Computed values

## orthorhombic BaCa2Sn(001) surface [No. 63], 18.0 Å thick film
HSE06 results
density of states within about 0.2 eV of the Fermi energy: 0.646 states/eV per atom

## monoclinic K2SrZn2S4(010) surface [No. 12], 8.0 Å thick film
r²SCAN+D3(BJ)-ATM results
valence band maximum below the vacuum level: 4.2 eV

## Zr2TiNi [P4mm], (110) surface, 4.4 Å film
PBEsol results
work function φ: 3.9 eV

## orthorhombic In4NP3 [No. 25], O at the N position (O_N), sublattice concentration 1/4
HSE06 results
remark: doubtful: it includes the strain energy of another functional's geometry
substitution energy E_sub: -2.3 eV

## trigonal Co4PdNi [No. 156]
PET-OMat-S (machine-learned potential) results
shear modulus (VRH average): 82.84 GPa
Young's modulus E in the Hill approximation: 215.5 GPa
stiffness matrix element C11: 310.4 GPa
stiffness matrix element C12: 132.8 GPa
stiffness matrix element C13: 101.7 GPa
stiffness matrix element C33: 329.2 GPa

## monoclinic SnTiNb2S8 [No. 8], 2D slab, 2L
optPBE-vdW results
work function φ: 6.0 eV

## monoclinic ordered VPtS0.5Se3.5 [No. 6]
rVV10 results
density of states within about 0.4 eV of the Fermi energy: 0.463 states/eV per atom
spin polarization P close to the Fermi level: 48.04 %
largest atomic spin magnetic moment: 1.012 Bohr magnetons

## alpha-MoB2 [No. 191]
vdW-DF3-opt2 results
density of states within about 0.4 eV of the Fermi energy: 0.493 states/eV per atom

## HfVO4, film, in (001) orientation,, film thickness ca. 10 Å, Miller indices {110} in the underlying tetragonal lattice, Se substitution at the outermost O positions
PBEsol results
largest atomic spin magnetic moment: 1.446 Bohr magnetons

## tetragonal Ba2LaAu(110) surface [No. 99], 11.1 Å thick film
WC results
density of states within about 0.2 eV of the Fermi energy: 1.254 states/eV per atom

## orthorhombic Hf5Zn(010) surface [No. 65], 6.5 Å thick film
r2SCAN results
work function φ: 3.8 eV

## orthorhombic ZrSi2(100) surface [No. 63], 7.3 Å thick film
PBEsol results
surface formation energy: 2.2 J/m²